According to PBEsol, a (100) thin film of NiGe (around 8 angstroms thick, outermost germanium swapped out for aluminum) has an avg. NN distance r_NN of 2.337 Å, a vertical height h between the lowest and highest atoms of 6.835 Å and a distance from a substituted site to the nearest host atom in the film of 2.354 Å.